Computed values

Calculations on AgI<sub>6</sub>LaLi<sub>2</sub> in P-3m1 with PET-MAD-S 1.6 (machine-learned potential) yield a volume of 53.7 Å³ per atom.
With MACE-MPA-0 (machine-learned potential), we obtain for CoCuNi in P3m1 a bulk modulus of 172 GPa.
With rVV10, we obtain for CrTa<sub>4</sub>W in P4/mmm a density of states within about 0.4 eV of the Fermi level of 1.016 states/eV per atom.
With LDA, we obtain for ordered BiSbSTe<sub>0.5</sub>Se<sub>1.5</sub> in Cm (remark: doubtful: it includes the strain energy of another functional's geometry) an energy of mixing from BiSbSTe2 and BiSbSSe2 in the Cm structure of -5.065 meV/atom.